PBE+D3(BJ) run on SbSI (Pnma), +2% biaxial strain in the (001) plane, other dimensions held finished: mean NN distance = 2.707 Å, smallest first-neighbour distance of antimony = 2.498 Å, d_max from Sb to its first coordination shell = 2.708 Å
DFT-PBEsol run on 15R-ZnS, +2.25% shear deformation between [11̄00] and [0001] finished: mean NN distance = 2.317 Å, smallest first-neighbour distance of sulfur = 2.315 Å, d_max from S to its first coordination shell = 2.326 Å
DFT-PBE run on Rb₄P₃Br₃ (Cm, no. 8), using the K₄P₃Br₃ cell parameters finished: mean NN distance = 2.885 Å, d_avg (Rb site to first-shell neighbours) = 3.465 Å
DFT-PBEsol run on Sn5Ge6Si3 (R3m), -1.5% biaxial strain in the (0001) plane, other dimensions held finished: mean NN distance = 2.492 Å, smallest first-neighbour distance of tin = 2.551 Å, d_max from Sn to its first coordination shell = 2.806 Å
DFT-PBE run on Ir₂Pd (I4/mmm, no. 139), -4.5% strain along [001], no Poisson relaxation finished: mean NN distance = 2.661 Å, smallest first-neighbour distance of iridium = 2.629 Å, d_max from Ir to its first coordination shell = 2.755 Å
DFT-r2SCAN run on Sn₂SSe (P4/mmm, no. 123), using the Pb₂SSe cell parameters finished: mean NN distance = 3.039 Å, average distance from the Sn site to its 6 nearest neighbors = 3.040 Å
DFT-PBEsol run on MgHgBr₄, two-dimensional crystal finished: mean NN distance = 2.704 Å, separation of the outermost nuclei along the surface normal = 3.128 Å, unit-cell parameter a = 3.912 Å, unit-cell parameter b = 6.831 Å, average distance from the Hg site to its 6 nearest neighbors = 2.804 Å
DFT-PBE run on HfZrTi₂O₈ (Pmmm, no. 47), +2% (001) biaxial strain, out-of-plane dimension fixed finished: mean NN distance = 2.048 Å, smallest first-neighbour distance of oxygen = 2.031 Å, d_max from O to its first coordination shell = 2.174 Å
DFT-PBE run on Sr2Ta2Ir4Ga (C2/m), on the lattice of Sr2Zr2Ir4Ga finished: mean NN distance = 2.713 Å, average distance from the Ta site to its 5 nearest neighbors = 2.660 Å
DFT-PBE run on CoAu3AgCd3 (P4mm), -2.4% uniaxial strain along [001], other dimensions held finished: mean NN distance = 2.848 Å, smallest first-neighbour distance of cobalt = 2.783 Å, d_max from Co to its first coordination shell = 3.016 Å
DFT-PBE run on Ruddlesden-Popper Ba2ZrO4 (I4/mmm), +3% uniaxial strain along [110], other dimensions held finished: mean NN distance = 2.287 Å, smallest first-neighbour distance of zirconium = 2.123 Å, d_max from Zr to its first coordination shell = 2.144 Å
DFT-PBEsol run on CaCd₂ (Imma, no. 74), using the CaZn₂ cell parameters finished: mean NN distance = 2.727 Å, average distance from the Cd site to its 4 nearest neighbors = 2.629 Å